DFT results

crystal  symmetry  system  measured  functional  calculated energy gap [eV]
Al2TaNbO8  Cm  +0.75% biaxial strain in the (001) plane  -  GGA-PBE  3.63
Rb2ZrCl6  Fm-3m  on the lattice of Cs2ZrCl6  -  GGA-PBEsol  3.64
wurtzite CuCl  -  uniaxial strain ε = -2% along [1-100]  unstrained CuCl (F-43m): band gap = 3.3 eV  PW91  0.60
GeZrO₃  Pm-3m  -  -  HSE  2.50
D019 Ti3Sn  P63/mmc  +1.5% shear strain between [11-20] and [0001]  -  GGA-PBE  0.00
InAl₂N₃  Cm  -  -  B3LYP  3.24
Sn2SSe3  P3m1  -  -  HSEsol  1.09
EuCdSTe  R3m  -  -  GGA-PBE  0.00
ordered In₀.₂₅Ga₀.₇₅P  P3m1  with the lattice vectors of InGa₃As₄  -  HSE03  1.01
Y₃ScIn₂N₆  Pmmm  -  -  GGA-PBEsol  0.38
Al2SeS  P-6m2  -  -  HSE  1.93
beta-MoGe2  I4/mmm  +0.5% biaxial strain in the (001) plane  unstrained MoGe2 (phase not stated): band gap = 0 eV (metallic, no gap)  r²SCAN  0.00
MgZnO2  C2/m  +3% uniaxial strain along [010], other dimensions held  Mg0.5Zn0.5O (alloy): band gap = 4.5 eV (film, metastable solid solution)  GGA-PBEsol  1.77
VHf₂NbO₈  Cmm2  -  -  GGA-PBE  0.00
Hf2Zr2TiO10  R-3m  -  -  PBEsol0  4.33
Ge₄Si₃C  P3m1  -  -  r²SCAN  0.00